the aqueous cleavage of the Si-O bond of Si(OH)2F-OSi(OH)3 (a cluster model of SiO2) by acid hydrolysis with H3O⁺, 2 further explicit waters, etchant at 1 mol/L, an alternative to the lowest path found, associative path by ωB97M-V/SMD//B3LYP-D4 (remark: this method missed its lab check; probably too high, as the hydronium must stay beside the bond) => activation free energy at 25 °C (largest rise from the reactants or any earlier minimum) 83.7 kJ/mol